First-principles data

Q: What does r2SCAN+rVV10 give for amorphous SiO2 bearing 4.1 OH per nm², with adsorbed NH (associative (non-dissociative) adsorption at 0.69 nm⁻²) (remark: this method missed its lab check; one small patch, and a learned potential made the glass; the surface is metastable, as it has a lower form; at best metastable, as a reacted form is lower in r2SCAN+rVV10)?
A: The ΔE_ads (negative means binding) is -0.38 eV.

Task: estimate the r2SCAN with half a core hole result for an O atom (neighbours In at 2.08 Å (which has 5 O), In at 2.11 Å (6 O), In at 2.16 Å (6 O)) in amorphous In-Ga-Zn oxide (In:Ga:Zn = 10:1:1) (defect-free, quenched sample 2, 1 eV broadening, energy scale calibrated to ZnO's measured peak) (remark: such values missed their lab check; a learned potential made the glass).
Answer: O K-edge absorption onset at a cross section of 0.25 Mb 530.92 eV, intensity-weighted mean energy of the O K-edge absorption (528–548 eV) 538.36 eV, O K-edge XAS peak position (1st of 2 peaks) 533.3 eV and E_peak (O K-edge XAS, 2nd of 2 peaks) 537.6 eV